Simulation summary

Within rev-vdW-DF2, substitutional Cl at the Mo site 1.7 Å below the Si-terminated (10-11) surface of hexagonal MoSi2 (Cl does not stay on-site when relaxed) (remark: this method missed its lab check on pure metals; a host atom moved far off its site; metastable, as a structure with a displaced host atom lies lower; reference state: a host atom moved far off its site) is found to have a segregation energy (from the like site 4.6 Å deep, negative if this site is favored) of -3.53 eV.